Simulation summary

Calculations on PrSn2 in Cmmm with DFT-r2SCAN yield an a-axis resistivity at room temperature of 24 uOhm cm, a ρ (I ∥ b) at room temperature of 45 uOhm cm and a ρc(300 K) of 28 uOhm cm.